Calculated properties

DD-RSH-CAM+SOC run on Na2Li2CaP2 (R-3m) finished: calculated electronic band gap = 2.14 eV